Formula, System, Theory, Remark, Bader charge of the attacked Si [e], Bader charge of the leaving O [e], Bader charge of the molecule's Br [e], Bader charge of the transferred H [e]
Si4O5N2 (amorphous), "reaction Si-O + HBr → Si-Br + H-O of one molecule with one Si-O bond, selected typical bond: 1.66 Å, target Si coordination: 3 O and 1 N, leaving O coordination: 2 Si, bond angle at that O: 93°, reported for the reaction's final state", r2SCAN+rVV10, a learned potential made the glass; the attacked bond doesn't fully break, 3.12, -1.51, -0.69, 0.69